First-principles data

the first transition state in the aqueous cleavage of the Si-C bond of Si(OH)3-CH2SiH3 (a cluster model of SiC or SiCO) by HF2⁻, 3 further explicit waters, etchant at 1 mol/L, associative path; at this point: Si-F forms | B3LYP-D4/C-PCM | internuclear distance of the scissile Si–C bond to the leaving group: 1.858 angstrom | magnitude of the imaginary wavenumber: 143 cm-1 | interatomic distance r(Si-F) for the developing bond: 2.232 angstrom | angle of the bond being formed to the leaving-group bond: 83 degrees
gaseous Ir(CO)(N2), name: carbonyl(dinitrogen)iridium | PBE0-D3(BJ)//ωB97X-D3(BJ) (remark: not checked against measurements; includes a large, rough spin-orbit shift) | EA_vert: 1.18 eV | electron affinity E(optimized neutral) − E(optimized anion): 1.57 eV | anion vertical detachment energy: 1.93 eV
amorphous oxide with a metal composition of In:Ga:Zn = 3:1:2, O atom (bonded to 3 In and 1 Zn at 2.04 to 2.25 Å), pristine, quenched model 2 | r2SCAN (remark: such values missed their lab check; a learned potential made the glass) | ¹⁷O quadrupole coupling constant (C_Q): -2.75 MHz | asymmetry η$_Q$ of the quadrupole coupling tensor: 0.24
bare tungsten(110), reaction Hf(NMe2)4 → Hf(NMe2)3* + NMe2* (Hf(NMe2)4 = tetrakis(dimethylamido)hafnium) at a full inhibitor layer of 1,3-dimethylimidazol-2-ylidene (bound by IMe → C5H7N2* + ½ H2; 3.4 per nm²), less one molecule per cell,, 1.48 nm² of surface per supercell | rev-vdW-DF2//r2SCAN+rVV10 (remark: not checked against measurements) | E$_{TS}$ relative to the separated reactants: 1.20 eV | transition-state energy relative to the adsorbed state: 2.05 eV | ΔE$_{TS}$, inhibited minus uninhibited surface, each at its best site: 4.20 eV | ΔE$_{rxn}$ (separated reactants → adsorbed products): 0.84 eV
amorphous In-Ga-O with In:Ga = 1:5, O atom (neighbours Ga at 1.81 Å (which has 4 O), In at 2.13 Å (5 O), In at 2.13 Å (6 O); 2.44 Å from the defect) at interstitial H (charge 0; as H on metal; nearest metals Ga at 2.2 Å, In at 2.8 Å, Ga at 2.8 Å, Ga at 3.0 Å and Ga at 3.1 Å) | LAK on r2SCAN geometries (remark: a learned potential made the glass; the structure isn't a minimum in HSE06; this form is never the stable one in HSE06) | s-projected atomic spin population (PAW sphere): 0.004 electrons | n$_p$↑ − n$_p$↓ within the atomic PAW sphere: 0.079 electrons
freestanding (110)-oriented ZrO$_2$ thin film 8 cation layers thick, cut from the ferroelectric orthorhombic Pca2_1 phase, polar c axis, 3 NH substituting for O per face in a 37 Å² surface cell | LDA on r2SCAN+rVV10 geometries (remark: not checked against measurements; sensitive to the arrangement of H) | vacuum-level difference ΔE$_{vac}$ between the two sides (absolute value): 0.38 eV
Si$_{32}$P$_4$O$_{74}$ model of phosphosilicate glass with one phosphorus atom per eight silicon atoms, reaction P=O + HF → P(F)-OH of one molecule with one P=O bond, at one 1.45 Å bond picked for a low product, with the attacked P bonded to 4 O, and the double bond's O to 1 P | transition-state theory on r2SCAN+rVV10 (remark: not checked against measurements; the glass is a bond-switching model; no tunnelling or back reaction) | log10 of the attempt frequency in s⁻¹ at 900 °C, including the zero-point energy factor: 12.5
diamond cubic Si (Fd-3m), interstitial Nb, net spin 3 μB at charge +2 and 2 μB at charge +1 | HISS (remark: such values missed their lab check) | 0 K emission peak width (FWHM) for capture of a CBM electron by the +2 charge state: 0.12 eV | free-to-bound emission linewidth at 0 K (hole capture in charge state +1): 0.12 eV
amorphous Al$_2$O$_3$ with 7.2 OH/nm², tricarbonyl(trimethylenemethane)ruthenium adsorbed, 1.11 nm² of surface per supercell | transition-state theory on ωB97M-V//r2SCAN+rVV10 (remark: not checked against measurements; one patch of a glass that a learned potential made; the slab has a lower form) | Arrhenius activation energy of molecular desorption at 250 °C: 0.69 eV | log10 of the rate constant for non-dissociative desorption in s⁻¹ at 150 °C: 9.1 | log10 of the rate constant for non-dissociative desorption in s⁻¹ at 250 °C: 10.7 | log10 of the rate constant for non-dissociative desorption in s⁻¹ at 350 °C: 11.8 | log10 of the rate constant for non-dissociative desorption in s⁻¹ at 450 °C: 12.5
low-density non-crystalline InGaZnO$_4$ (mass density 5.53 g/cm³), O atom (bonded to 2 Ga and 2 Zn; to 2 Ga and 1 Zn without the defect; 3.19 Å from the defect) at an O vacancy (charge 0; the missing O was bonded to 1 In and 2 Ga; nearest metals Ga at 1.6 Å, In at 1.7 Å, Ga at 2.5 Å, Zn at 3.0 Å and Ga at 3.5 Å) | r2SCAN (remark: not checked against measurements; a learned potential made the glass; with the core hole its sign may differ) | initial-state O 1s core-level binding energy shift relative to the O average in the defect-free film: 0.16 eV | initial-state chemical shift of the O 1s XPS binding energy from the same atom's defect-free value: -0.14 eV
WF$_6$ adsorption complex on clean Al(111), undissociated, 0.91 molecules/nm² | rev-vdW-DF2 (remark: partly dissociated, with a bond stretched by over 18%; at best metastable, as a reacted form is lower in r2SCAN+rVV10) | shortest bond from adsorbate W to surface Al: 2.74 angstrom
gaseous CuH(vtms)⁺, doublet, rearranged, cation of: hydrido(vinyltrimethylsilane)copper | ωB97X-D3(BJ) | Hirshfeld atomic charge of Cu: 0.61 e | unpaired spin population on copper from Hirshfeld analysis: 0.26
first transition state in the aqueous cleavage of the B-F bond of [B(OH)2F-F]⁻ by water (helped by HF), 3 further explicit waters, etchant at 1 mol/L, dissociative path; at this point: B-F breaks and H transfer | ωB97M-V/SMD//B3LYP-D4 | Wiberg bond order between the central B and the leaving F: 0.25 | charge of the central B in Knizia's intrinsic atomic orbital scheme: 1.00 e | net atomic charge of the leaving F from IAO population analysis: -0.61 e
KNbO$_3$ perovskite, R3m, cell relaxed at zero pressure | PBEsol (remark: not checked against measurements; one mode may be slightly unstable) | lowest optical phonon frequency ω(Γ) for the 20-atom cell with no LO-TO correction: 109 cm-1 | highest long-wavelength optical phonon frequency (20-atom cell, no longitudinal-transverse splitting): 888 cm-1
amorphous HfO$_2$ with 6.7 OH/nm², reaction [C4H9S]* + HfCp(NMe2)3 → NMe2* + [C4H9S]Hf(C5H5)(NMe2)2 (HfCp(NMe2)3 = (cyclopentadienyl)tris(dimethylamido)hafnium) at a full inhibitor layer of butanethiol (bound by BuSH + OH* → C4H9S* + H2O; 3.3 per nm²), less one molecule per cell,, lateral cell area 1.19 nm², under 10 Pa of gas | transition-state theory on HSE06-D3(BJ)//r2SCAN+rVV10 (remark: not checked against measurements; from a constrained structure, not a true saddle; in the adsorbed product the ligand only bridges to the surface; one patch of a glass that a learned potential made; the constraint may raise the top; the products lie above the transition state; the separated products may be too high; with estimated vibrations) | base-10 logarithm of the per-site net rate in s⁻¹ at 150 °C, assuming no competing reactions: -13.0 | base-10 logarithm of the per-site net rate in s⁻¹ at 250 °C, assuming no competing reactions: -12.0 | base-10 logarithm of the per-site net rate in s⁻¹ at 350 °C, assuming no competing reactions: -9.6
the reaction Ni(CH2CHCH2)(Cp)* → Ni(CH2CHCH2)* + (Cp)* on Ni/Si-terminated NiSi(111) precovered with 13.0 Si per nm², 1.16 nm² cell | r2SCAN+rVV10//rev-vdW-DF2 (remark: this method puts whole depositions too far uphill) | reaction energy for separately adsorbed reactants and products: -2.21 eV